Simulation summary

Task: estimate the PBE result for a neutral C vacancy (site 5 of 5) in Zr3WTiC5 (space group R3m) (30-atom cell, from the pure elements) (remark: doubtful: the cells may differ in a second way, such as a distortion that only some of them made, so their differences needn't come from the stated change).
Answer: energy of formation -0.39 eV

Q: What does PBE give for SrCa (space group Pm-3m) (remark: doubtful)?
A: The N(E) within ~0.4 eV of E$_F$ is 1.364 states/eV per atom.

Q: What does PBE0@PBE give for the (10$\bar{1}$0) facet of hexagonal zinc sulphide (film thickness 6.7 Å)?
A: The E$_{vac}$ − E$_{CBM}$ is 3.03 eV.
Experimentally, ZnS (cubic, F-43m) has an electron affinity of 3.9 eV (298 K).

Task: estimate the r2SCAN result for NiAs-type SnCu.
Answer: N(E) within ~0.2 eV of E$_F$ 0.300 states/eV per atom and average Fermi velocity 12.04 10⁵ m/s

Task: estimate the r2SCAN result for Zn substituting for Li in LiBi (space group P4/mmm) (6.25% Zn).
Answer: unit-cell edge length a 3.363 Å, lattice parameter c 4.183 Å, ⟨d$_{NN}$⟩ (dopant site, 12-fold coordination) 3.226 Å and volumetric strain based on volume per atom 0.042 %

Task: estimate the PBE result for Mn$_2$AlAs (space group P2$_1$, no. 4).
Answer: atomic volume 13.4 Å3/atom

Task: estimate the PBEsol result for a neutral vacancy on the boron sublattice (VB) in KBe$_2$BO$_3$F$_2$ (space group R32, no. 155) (supercell of 36 atoms).
Answer: net magnetic moment of the simulation cell (spin only) 3 μ_B and largest atomic spin magnetic moment 0.746 μ_B

Task: estimate the HSE06 result for a free-standing 2D crystal of Sb$_8$Se$_6$Te$_3$S$_3$ (remark: doubtful).
Answer: ionization energy 5.10 eV